Calculated properties

PBEsol gives a (010) film of NiSi (about 10 Å thick, with Pt for the outermost Ni) an electron work function of 5.06 eV.